Computed values

crystal; symmetry; case; functional; remark; result
NbTiBa2O6; P4/mmm; -; MACE-MPA-0 (machine-learned potential); -; bulk elastic modulus 156 GPa
ZnLi2Si3; Cm; In atom occupying a Si lattice site (In(Si)) (next to 3 Li and 4 Si), 1 out of 12; PBE; -; "a 7.111 angstrom; cell parameter along the b axis 4.103 angstrom; c 6.665 angstrom; mean dopant–neighbour distance over the 7 closest atoms 2.728 angstrom; ΔV_atom/V_atom 3.494 %"
GeSi5; Imm2; (010) surface, 17.4 Å film, hydrogen-capped; PBEsol; -; surface energy referenced to the bulk and molecular H2 0.182 J m⁻²
Si3GeCSn; Cm; -; rev-vdW-DF2; -; formation enthalpy 0.4 eV per atom
In3Sc4N7; P-1; O atom occupying a N lattice site (O(N)) (next to 3 In and 3 Sc), 1 out of 14; r2SCAN; doubtful: it includes the strain energy of another functional's geometry; substitution energy -2.2 eV
PbMgSeTe(11-20) slab; R3m; t_film = 6.4 Å; r2SCAN; -; γ_surf 0.5 J m⁻²
Ni4Pt3(100) slab; C2/m; t_film = 5.3 Å; MEAM (force field); -; γ_surf 2.0 J m⁻²
Al8C3N4; R-3m; -; PBE; -; average DOS within approximately ±0.4 eV of the Fermi level 0.088 states/eV per atom
AlNi; R-3m; +1.6% in-plane biaxial strain, (0001)-oriented (pseudocubic {111}); LDA; -; average DOS within approximately ±0.4 eV of the Fermi level 0.490 states/eV per atom
ordered Mg0.5Zn0.5Cl2; Pc; -; r2SCAN; doubtful; directional harmonic mean hole mass ⟨1/mh*⟩⁻¹ 1.661 m₀
Sb6SSe4Te4; Cm; atomically thin sheet, 2 layers thick; HSE06@PBE; -; theoretical minimum direct band gap 0.723 eV
WB; C2/c; neutral vacant W site (Va(W)), W-rich case, periodic cell with 32 atoms; r2SCAN; -; defect formation enthalpy ΔHf 1.4 eV